{"compound": "3C-silicon carbide", "system": "silicon-site titanium, neutral, 1e20 defects/cm³", "method": "r²SCAN + T-matrix and Boltzmann transport", "remark": "this method missed its lab check", "mean phonon-defect scattering rate from the force-constant change alone (2 THz) [ns⁻¹]": 0.12, "mean phonon-defect scattering rate from the force-constant change alone (3 THz) [ns⁻¹]": 0.63, "mean phonon-defect scattering rate from the force-constant change alone (4 THz) [ns⁻¹]": 2.1, "mean phonon-defect scattering rate from the force-constant change alone (6 THz) [ns⁻¹]": 15, "mean phonon-defect scattering rate from the force-constant change alone (8 THz) [ns⁻¹]": 77, "mean phonon-defect scattering rate from the force-constant change alone (12 THz) [ns⁻¹]": 26}
{"compound": "zincblende GeSi", "system": "silicon-site magnesium, ordered model, charge -2, no free-carrier scattering, 1e20 defects/cm³", "method": "HSE06 (partly with r²SCAN force constants) + T-matrix and Boltzmann transport", "remark": "the same calculation in r2SCAN missed its lab check on dopants that give free carriers; the change in the bonds probably reaches beyond the atoms calculated; the real, disordered material conducts heat much less well", "mean phonon-defect scattering rate from the force-constant change alone (0.5 THz) [ns⁻¹]": 0.028, "mean phonon-defect scattering rate from the force-constant change alone (1 THz) [ns⁻¹]": 0.51, "mean phonon-defect scattering rate from the force-constant change alone (1.5 THz) [ns⁻¹]": 3.6, "mean phonon-defect scattering rate from the force-constant change alone (2 THz) [ns⁻¹]": 37, "mean phonon-defect scattering rate from the force-constant change alone (3 THz) [ns⁻¹]": 130, "mean phonon-defect scattering rate from the force-constant change alone (4 THz) [ns⁻¹]": 75}
{"compound": "cubic boron arsenide", "system": "boron-site magnesium, charge -1, no free-carrier scattering, 1e20 defects/cm³", "method": "HSE06 (partly with r²SCAN force constants) + T-matrix and Boltzmann transport", "remark": "the same calculation in r2SCAN missed its lab check on dopants that give free carriers", "mean phonon-defect scattering rate from the force-constant change alone (1.5 THz) [ns⁻¹]": 0.63, "mean phonon-defect scattering rate from the force-constant change alone (2 THz) [ns⁻¹]": 2.4, "mean phonon-defect scattering rate from the force-constant change alone (3 THz) [ns⁻¹]": 48, "mean phonon-defect scattering rate from the force-constant change alone (4 THz) [ns⁻¹]": 130, "mean phonon-defect scattering rate from the force-constant change alone (6 THz) [ns⁻¹]": 82, "mean phonon-defect scattering rate from the force-constant change alone (8 THz) [ns⁻¹]": 59}
{"compound": "α-Al2O3", "space_group": "R-3c", "system": "P on O's site, charge -1, no free-carrier scattering, 1e20 defects/cm³", "method": "PBEsol (partly with r²SCAN force constants) + T-matrix and Boltzmann transport", "remark": "the same calculation in r2SCAN missed its lab check on dopants that give free carriers; the defect's scattering is probably a little low", "mean phonon-defect scattering rate from the force-constant change alone (2 THz) [ns⁻¹]": 1.4, "mean phonon-defect scattering rate from the force-constant change alone (3 THz) [ns⁻¹]": 8.3, "mean phonon-defect scattering rate from the force-constant change alone (4 THz) [ns⁻¹]": 36, "mean phonon-defect scattering rate from the force-constant change alone (6 THz) [ns⁻¹]": 230, "mean phonon-defect scattering rate from the force-constant change alone (8 THz) [ns⁻¹]": 200, "mean phonon-defect scattering rate from the force-constant change alone (12 THz) [ns⁻¹]": 220}
{"compound": "zincblende aluminum phosphide", "system": "phosphorus-site nitrogen, neutral, 1e20 defects/cm³", "method": "r²SCAN + T-matrix and Boltzmann transport", "remark": "this method missed its lab check", "mean phonon-defect scattering rate from the force-constant change alone (1 THz) [ns⁻¹]": 0.015, "mean phonon-defect scattering rate from the force-constant change alone (1.5 THz) [ns⁻¹]": 0.11, "mean phonon-defect scattering rate from the force-constant change alone (2 THz) [ns⁻¹]": 0.58, "mean phonon-defect scattering rate from the force-constant change alone (3 THz) [ns⁻¹]": 6.1, "mean phonon-defect scattering rate from the force-constant change alone (4 THz) [ns⁻¹]": 30, "mean phonon-defect scattering rate from the force-constant change alone (6 THz) [ns⁻¹]": 120}
{"compound": "germanium (Ge)", "system": "substitutional nitrogen, charge -1, no free-carrier scattering, 1e20 defects/cm³", "method": "PBEsol (partly with r²SCAN force constants) + T-matrix and Boltzmann transport", "remark": "the same calculation in r2SCAN missed its lab check on dopants that give free carriers; from a small supercell, whose images affect the defect strongly; the host's gap nearly or wholly closes in this functional; the force constants are rough", "mean phonon-defect scattering rate from the force-constant change alone (0.5 THz) [ns⁻¹]": 0.043, "mean phonon-defect scattering rate from the force-constant change alone (1 THz) [ns⁻¹]": 0.73, "mean phonon-defect scattering rate from the force-constant change alone (1.5 THz) [ns⁻¹]": 5.1, "mean phonon-defect scattering rate from the force-constant change alone (2 THz) [ns⁻¹]": 23, "mean phonon-defect scattering rate from the force-constant change alone (3 THz) [ns⁻¹]": 21, "mean phonon-defect scattering rate from the force-constant change alone (4 THz) [ns⁻¹]": 40}
{"compound": "indium phosphide (InP)", "system": "phosphorus-site carbon, charge -1, no free-carrier scattering, 1e20 defects/cm³", "method": "PBEsol (partly with r²SCAN force constants) + T-matrix and Boltzmann transport", "remark": "the same calculation in r2SCAN missed its lab check on dopants that give free carriers; the defect's scattering is probably a little low", "mean phonon-defect scattering rate from the force-constant change alone (0.5 THz) [ns⁻¹]": 0.0052, "mean phonon-defect scattering rate from the force-constant change alone (1 THz) [ns⁻¹]": 0.24, "mean phonon-defect scattering rate from the force-constant change alone (1.5 THz) [ns⁻¹]": 6.7, "mean phonon-defect scattering rate from the force-constant change alone (2 THz) [ns⁻¹]": 42, "mean phonon-defect scattering rate from the force-constant change alone (3 THz) [ns⁻¹]": 26}
{"compound": "indium gallium zinc oxide (ZnInGaO4)", "space_group": "R3m, rhombohedral", "system": "gallium-site lithium, ordered model, charge -2, no free-carrier scattering, 1e20 defects/cm³", "method": "r²SCAN + T-matrix and Boltzmann transport", "remark": "this method missed its lab check on dopants that give free carriers; the defect's scattering is probably a little low; the real, disordered material conducts heat much less well", "mean phonon-defect scattering rate from the force-constant change alone (0.5 THz) [ns⁻¹]": 0.043, "mean phonon-defect scattering rate from the force-constant change alone (1 THz) [ns⁻¹]": 0.72, "mean phonon-defect scattering rate from the force-constant change alone (1.5 THz) [ns⁻¹]": 4.8, "mean phonon-defect scattering rate from the force-constant change alone (2 THz) [ns⁻¹]": 62, "mean phonon-defect scattering rate from the force-constant change alone (3 THz) [ns⁻¹]": 47, "mean phonon-defect scattering rate from the force-constant change alone (4 THz) [ns⁻¹]": 66}
{"compound": "monoclinic HfO2", "space_group": "P21/c", "system": "Li on Hf's site, charge -3, no free-carrier scattering, 1e20 defects/cm³", "method": "HSE06 (partly with r²SCAN force constants) + T-matrix and Boltzmann transport", "remark": "the same calculation in r2SCAN missed its lab check on dopants that give free carriers; the defect's scattering is probably a little low; the host's anharmonic force constants fit less well than usual; rough, as an atom is too loosely held to be harmonic", "mean phonon-defect scattering rate from the force-constant change alone (1.5 THz) [ns⁻¹]": 48, "mean phonon-defect scattering rate from the force-constant change alone (2 THz) [ns⁻¹]": 68, "mean phonon-defect scattering rate from the force-constant change alone (3 THz) [ns⁻¹]": 87, "mean phonon-defect scattering rate from the force-constant change alone (4 THz) [ns⁻¹]": 86, "mean phonon-defect scattering rate from the force-constant change alone (6 THz) [ns⁻¹]": 110, "mean phonon-defect scattering rate from the force-constant change alone (8 THz) [ns⁻¹]": 110}
{"compound": "α-Ga2O3", "space_group": "R-3c", "system": "interstitial H, charge +1, no free-carrier scattering, 1e20 defects/cm³", "method": "PBEsol (partly with r²SCAN force constants) + T-matrix and Boltzmann transport", "remark": "the same calculation in r2SCAN missed its lab check on dopants that give free carriers; the defect's scattering is probably a little low", "mean phonon-defect scattering rate from the force-constant change alone (1.5 THz) [ns⁻¹]": 0.64, "mean phonon-defect scattering rate from the force-constant change alone (2 THz) [ns⁻¹]": 2.4, "mean phonon-defect scattering rate from the force-constant change alone (3 THz) [ns⁻¹]": 28, "mean phonon-defect scattering rate from the force-constant change alone (4 THz) [ns⁻¹]": 44, "mean phonon-defect scattering rate from the force-constant change alone (6 THz) [ns⁻¹]": 49, "mean phonon-defect scattering rate from the force-constant change alone (8 THz) [ns⁻¹]": 80}
{"compound": "aluminum arsenide (AlAs)", "system": "arsenic-site sulfur, charge +1, no free-carrier scattering, 1e20 defects/cm³", "method": "r²SCAN + T-matrix and Boltzmann transport", "remark": "this method missed its lab check on dopants that give free carriers; the defect's scattering is probably a little low", "mean phonon-defect scattering rate from the force-constant change alone (0.5 THz) [ns⁻¹]": 0.00043, "mean phonon-defect scattering rate from the force-constant change alone (1 THz) [ns⁻¹]": 0.0086, "mean phonon-defect scattering rate from the force-constant change alone (1.5 THz) [ns⁻¹]": 0.065, "mean phonon-defect scattering rate from the force-constant change alone (2 THz) [ns⁻¹]": 0.40, "mean phonon-defect scattering rate from the force-constant change alone (3 THz) [ns⁻¹]": 8.3, "mean phonon-defect scattering rate from the force-constant change alone (4 THz) [ns⁻¹]": 8.9}
{"compound": "silicon (Si)", "system": "substitutional carbon, neutral, 1e20 defects/cm³", "method": "HSE06 (partly with r²SCAN force constants) + T-matrix and Boltzmann transport", "remark": "the same calculation in r2SCAN missed its lab check", "mean phonon-defect scattering rate from the force-constant change alone (1 THz) [ns⁻¹]": 0.014, "mean phonon-defect scattering rate from the force-constant change alone (1.5 THz) [ns⁻¹]": 0.080, "mean phonon-defect scattering rate from the force-constant change alone (2 THz) [ns⁻¹]": 0.31, "mean phonon-defect scattering rate from the force-constant change alone (3 THz) [ns⁻¹]": 3.2, "mean phonon-defect scattering rate from the force-constant change alone (4 THz) [ns⁻¹]": 27, "mean phonon-defect scattering rate from the force-constant change alone (6 THz) [ns⁻¹]": 100}
{"compound": "zinc oxide (ZnO)", "system": "zinc-site bismuth, charge +1, no free-carrier scattering, 1e20 defects/cm³", "method": "PBEsol (partly with r²SCAN force constants) + T-matrix and Boltzmann transport", "remark": "the same calculation in r2SCAN missed its lab check on dopants that give free carriers; the defect's scattering is probably a little low", "mean phonon-defect scattering rate from the force-constant change alone (1.5 THz) [ns⁻¹]": 26, "mean phonon-defect scattering rate from the force-constant change alone (2 THz) [ns⁻¹]": 120, "mean phonon-defect scattering rate from the force-constant change alone (3 THz) [ns⁻¹]": 48, "mean phonon-defect scattering rate from the force-constant change alone (4 THz) [ns⁻¹]": 29}
{"compound": "diamond (carbon)", "system": "boron at an interstitial site, charge +1, no free-carrier scattering, 1e20 defects/cm³", "method": "r²SCAN + T-matrix and Boltzmann transport", "remark": "this method missed its lab check on dopants that give free carriers", "mean phonon-defect scattering rate from the force-constant change alone (4 THz) [ns⁻¹]": 3.4, "mean phonon-defect scattering rate from the force-constant change alone (6 THz) [ns⁻¹]": 29, "mean phonon-defect scattering rate from the force-constant change alone (8 THz) [ns⁻¹]": 160, "mean phonon-defect scattering rate from the force-constant change alone (12 THz) [ns⁻¹]": 250, "mean phonon-defect scattering rate from the force-constant change alone (16 THz) [ns⁻¹]": 130, "mean phonon-defect scattering rate from the force-constant change alone (24 THz) [ns⁻¹]": 110}
{"compound": "boron nitride (BN)", "space_group": "F-43m, cubic", "system": "carbon at an interstitial site, charge +1, 1 unpaired electron, no free-carrier scattering, 1e20 defects/cm³", "method": "r²SCAN + T-matrix and Boltzmann transport", "remark": "this method missed its lab check on dopants that give free carriers; the defect's scattering is probably a little low; leaves out scattering by the defect's spin or reorientation", "mean phonon-defect scattering rate from the force-constant change alone (3 THz) [ns⁻¹]": 0.29, "mean phonon-defect scattering rate from the force-constant change alone (4 THz) [ns⁻¹]": 1.0, "mean phonon-defect scattering rate from the force-constant change alone (6 THz) [ns⁻¹]": 7.2, "mean phonon-defect scattering rate from the force-constant change alone (8 THz) [ns⁻¹]": 38, "mean phonon-defect scattering rate from the force-constant change alone (12 THz) [ns⁻¹]": 170, "mean phonon-defect scattering rate from the force-constant change alone (16 THz) [ns⁻¹]": 110}
{"compound": "c-boron phosphide", "system": "boron-site germanium, charge +1, no free-carrier scattering, 1e20 defects/cm³", "method": "r²SCAN + T-matrix and Boltzmann transport", "remark": "this method missed its lab check on dopants that give free carriers", "mean phonon-defect scattering rate from the force-constant change alone (1.5 THz) [ns⁻¹]": 0.010, "mean phonon-defect scattering rate from the force-constant change alone (2 THz) [ns⁻¹]": 0.032, "mean phonon-defect scattering rate from the force-constant change alone (3 THz) [ns⁻¹]": 0.18, "mean phonon-defect scattering rate from the force-constant change alone (4 THz) [ns⁻¹]": 0.69, "mean phonon-defect scattering rate from the force-constant change alone (6 THz) [ns⁻¹]": 7.5, "mean phonon-defect scattering rate from the force-constant change alone (8 THz) [ns⁻¹]": 55}
{"compound": "magnesium oxide (MgO)", "system": "magnesium-site platinum, neutral, 2 unpaired electrons, 1e20 defects/cm³", "method": "PBEsol (partly with r²SCAN force constants) + T-matrix and Boltzmann transport", "remark": "the same calculation in r2SCAN missed its lab check; leaves out scattering by the defect's spin or reorientation", "mean phonon-defect scattering rate from the force-constant change alone (2 THz) [ns⁻¹]": 0.23, "mean phonon-defect scattering rate from the force-constant change alone (3 THz) [ns⁻¹]": 1.2, "mean phonon-defect scattering rate from the force-constant change alone (4 THz) [ns⁻¹]": 4.1, "mean phonon-defect scattering rate from the force-constant change alone (6 THz) [ns⁻¹]": 21, "mean phonon-defect scattering rate from the force-constant change alone (8 THz) [ns⁻¹]": 70, "mean phonon-defect scattering rate from the force-constant change alone (12 THz) [ns⁻¹]": 120}
{"compound": "bixbyite In2O3", "space_group": "Ia-3", "system": "Ga on In's site, S6-symmetric In site, neutral, 1e20 defects/cm³", "method": "HSE06 (partly with r²SCAN force constants) + T-matrix and Boltzmann transport", "remark": "the same calculation in r2SCAN missed its lab check", "mean phonon-defect scattering rate from the force-constant change alone (0.5 THz) [ns⁻¹]": 0.0020, "mean phonon-defect scattering rate from the force-constant change alone (1 THz) [ns⁻¹]": 0.033, "mean phonon-defect scattering rate from the force-constant change alone (1.5 THz) [ns⁻¹]": 0.19, "mean phonon-defect scattering rate from the force-constant change alone (2 THz) [ns⁻¹]": 0.71, "mean phonon-defect scattering rate from the force-constant change alone (3 THz) [ns⁻¹]": 6.8, "mean phonon-defect scattering rate from the force-constant change alone (4 THz) [ns⁻¹]": 12}
{"compound": "aluminum nitride (AlN)", "system": "aluminum-site arsenic, charge -2, As relaxed off the site, no free-carrier scattering, 1e20 defects/cm³", "method": "HSE06 (partly with r²SCAN force constants) + T-matrix and Boltzmann transport", "remark": "the same calculation in r2SCAN missed its lab check on dopants that give free carriers; the defect's scattering is probably a little low; from a small supercell, whose images affect the defect strongly", "mean phonon-defect scattering rate from the force-constant change alone (2 THz) [ns⁻¹]": 3.0, "mean phonon-defect scattering rate from the force-constant change alone (3 THz) [ns⁻¹]": 39, "mean phonon-defect scattering rate from the force-constant change alone (4 THz) [ns⁻¹]": 190, "mean phonon-defect scattering rate from the force-constant change alone (6 THz) [ns⁻¹]": 160, "mean phonon-defect scattering rate from the force-constant change alone (8 THz) [ns⁻¹]": 190, "mean phonon-defect scattering rate from the force-constant change alone (12 THz) [ns⁻¹]": 160}
{"compound": "beta-Si3N4", "space_group": "P63/m", "system": "interstitial O, charge -2, no free-carrier scattering, 1e20 defects/cm³", "method": "r²SCAN + T-matrix and Boltzmann transport", "remark": "this method missed its lab check on dopants that give free carriers; the defect's scattering is probably a little low; this method makes the pure crystal's conductivity far too high", "mean phonon-defect scattering rate from the force-constant change alone (2 THz) [ns⁻¹]": 0.32, "mean phonon-defect scattering rate from the force-constant change alone (3 THz) [ns⁻¹]": 4.9, "mean phonon-defect scattering rate from the force-constant change alone (4 THz) [ns⁻¹]": 5.5, "mean phonon-defect scattering rate from the force-constant change alone (6 THz) [ns⁻¹]": 48, "mean phonon-defect scattering rate from the force-constant change alone (8 THz) [ns⁻¹]": 110, "mean phonon-defect scattering rate from the force-constant change alone (12 THz) [ns⁻¹]": 130}
{"compound": "gallium arsenide (GaAs)", "system": "arsenic-site germanium, charge -1, no free-carrier scattering, 1e20 defects/cm³", "method": "HSE06 (partly with r²SCAN force constants) + T-matrix and Boltzmann transport", "remark": "the same calculation in r2SCAN missed its lab check on dopants that give free carriers; the defect's scattering is probably a little low; the change in the bonds probably reaches beyond the atoms calculated", "mean phonon-defect scattering rate from the force-constant change alone (0.5 THz) [ns⁻¹]": 0.0013, "mean phonon-defect scattering rate from the force-constant change alone (1 THz) [ns⁻¹]": 0.027, "mean phonon-defect scattering rate from the force-constant change alone (1.5 THz) [ns⁻¹]": 0.28, "mean phonon-defect scattering rate from the force-constant change alone (2 THz) [ns⁻¹]": 4.8, "mean phonon-defect scattering rate from the force-constant change alone (3 THz) [ns⁻¹]": 7.0, "mean phonon-defect scattering rate from the force-constant change alone (4 THz) [ns⁻¹]": 0.25}
{"compound": "gallium phosphide (GaP)", "system": "phosphorus-site oxygen, charge +1, no free-carrier scattering, 1e20 defects/cm³", "method": "PBEsol (partly with r²SCAN force constants) + T-matrix and Boltzmann transport", "remark": "the same calculation in r2SCAN missed its lab check on dopants that give free carriers; the defect's scattering is probably a little low; rough, as an atom is too loosely held to be harmonic", "mean phonon-defect scattering rate from the force-constant change alone (0.5 THz) [ns⁻¹]": 0.19, "mean phonon-defect scattering rate from the force-constant change alone (1 THz) [ns⁻¹]": 14, "mean phonon-defect scattering rate from the force-constant change alone (1.5 THz) [ns⁻¹]": 61, "mean phonon-defect scattering rate from the force-constant change alone (2 THz) [ns⁻¹]": 17, "mean phonon-defect scattering rate from the force-constant change alone (3 THz) [ns⁻¹]": 48}
{"compound": "aluminum antimonide (AlSb)", "system": "nickel at an interstitial site, neutral, 1e20 defects/cm³", "method": "r²SCAN + T-matrix and Boltzmann transport", "remark": "this method missed its lab check", "mean phonon-defect scattering rate from the force-constant change alone (0.5 THz) [ns⁻¹]": 0.016, "mean phonon-defect scattering rate from the force-constant change alone (1 THz) [ns⁻¹]": 0.42, "mean phonon-defect scattering rate from the force-constant change alone (1.5 THz) [ns⁻¹]": 12, "mean phonon-defect scattering rate from the force-constant change alone (2 THz) [ns⁻¹]": 44, "mean phonon-defect scattering rate from the force-constant change alone (3 THz) [ns⁻¹]": 31}
{"compound": "rutile germanium dioxide", "system": "germanium-site arsenic, charge +1, no free-carrier scattering, 1e20 defects/cm³", "method": "HSE06 (partly with r²SCAN force constants) + T-matrix and Boltzmann transport", "remark": "the same calculation in r2SCAN missed its lab check on dopants that give free carriers; the defect's scattering is probably a little low; the change in the bonds probably reaches beyond the atoms calculated", "mean phonon-defect scattering rate from the force-constant change alone (1.5 THz) [ns⁻¹]": 0.037, "mean phonon-defect scattering rate from the force-constant change alone (2 THz) [ns⁻¹]": 0.12, "mean phonon-defect scattering rate from the force-constant change alone (3 THz) [ns⁻¹]": 0.81, "mean phonon-defect scattering rate from the force-constant change alone (4 THz) [ns⁻¹]": 3.6, "mean phonon-defect scattering rate from the force-constant change alone (6 THz) [ns⁻¹]": 19, "mean phonon-defect scattering rate from the force-constant change alone (8 THz) [ns⁻¹]": 26}